DFT results

With TPSS, we obtain for GaAlB₂N₄ (#8) an electron effective mass m* of 0.61 m_e.
Calculations on 2H-SnS₂ (#164) (+1.6% biaxial strain in the (0001) plane) with PBEsol+D3 yield a mean atomic volume of 22.0 Å^3/atom.
With PBE, we obtain for MgCdZn₂Te₄ (#6) (-2.25% biaxial strain in the (001) plane, other dimensions held) a computed minimum direct energy gap of 1.251 eV.
Calculations on BaAl₂HfO₆ (#123) (at 2.5 GPa) with PBE (remark: doubtful) yield a harmonic average of the effective mass of holes over crystal directions of 2.220 m_e.